Computed values

We ran transition-state theory on rev-vdW-DF2//r²SCAN+rVV10 on the etch step (*O)2Si(OH)2 + H2O(g) → (*O)Si(OH)3 + *OH (H2O breaking the Si-O back bond, with a neighbouring group of the surface as the proton's relay; once the site has reacted with 1 H2O) on α-cristobalite SiO₂ cut along the (101) plane and hydroxylated to 4.9 Q³ Si–OH groups per nm² (cell area 1.63 nm²) (remark: r2SCAN+rVV10 missed its lab check on barriers; a higher saddle may lie on the way) and found that its log10 of the rate of crossing the barrier in s⁻¹ (from the gas at 1 Torr, per free site, 25 °C) is -18.5, its log10 of the rate of crossing the barrier in s⁻¹ (from the gas at 1 Torr, per free site, 250 °C) is -10.2, its log10 of the rate of crossing the barrier in s⁻¹ (from the gas at 1 Torr, per free site, 600 °C) is -5.7, its log10 of the rate constant of crossing the barrier in s⁻¹ (from the adsorbed state, 25 °C) is -17.8, its log10 of the rate constant of crossing the barrier in s⁻¹ (from the adsorbed state, 250 °C) is -5.3 and its log10 of the rate constant of crossing the barrier in s⁻¹ (from the adsorbed state, 600 °C) is 1.3.